First-principles data

r2SCAN predicts that copper diffusion via vacancies in ruthenium aluminide (RuAl) (space group Pm3̄m) (on the Ru sublattice, in a pair with one Ru vacancy) (remark: not checked against measurements) has a solute–vacancy binding enthalpy at 0 K (positive when the pair is bound) of 0.21 eV.